Simulation summary

Hf3MoV8 (space group P3m1, trigonal) / DFT (r2SCAN) (remark: metallic, and in good metals electrons carry most of the heat) / ratio of bulk to shear moduli (K/G) 18.6 / P-wave velocity VP 4.44 km s⁻¹ / transverse elastic wave velocity vt 0.99 km s⁻¹ / Debye sound velocity vD 1.14 km s⁻¹ / θ_Debye 136 K / minimum phonon thermal conductivity 0.57 W m-1 K-1